Calculated properties

Task: estimate the r²SCAN result for BaRhBN (P4/nmm).
Answer: number of electrons in occupied 5p states per Ba atom 5.9, barium 5p band centre (filled states only, Fermi level at zero) -12.21 eV, number of electrons in occupied 4d states per Rh atom 8.3, rhodium 4d band centre (filled states only, Fermi level at zero) -1.78 eV, number of electrons in occupied 2p states per B atom 2.0 and boron 2p band centre (filled states only, Fermi level at zero) -3.69 eV

Q: What does r²SCAN give for SrLaNi2P2 (P-3m1)?
A: The unscreened free-electron (Drude) plasma energy is 3.55 eV, the lowest of the three principal unscreened plasma energies is 0.81 eV, the lowest bulk plasmon energy is 2.41 eV, the spectral width of the transmission window above the plasmon is 0.00 eV, the total solar absorptance of an opaque surface is 52 % and the visible light transmission (VLT) through a 10 nm film is 44 %.

Q: What does HSE06 give for K4BeP2 (R-3m)?
A: The calculated min. direct gap is 1.93 eV and the bandgap calculated with spin–orbit coupling (SOC) is 1.89 eV.

Q: What does r²SCAN give for CuMgGe$_{2}$O$_{6}$ (C2/c)?
A: The conduction-band effective mass at 21° from [101] is 5.0 m0, the conduction-band effective mass along b is 5.7 m0 and the conduction-band effective mass at 14° from [10$\bar{1}$] is 14 m0.